First-principles data

According to HSE06, tetragonal YTiVIr2 (I-4m2) (on the lattice of YTiNbIr2) has a calculated band gap of 0.0 eV.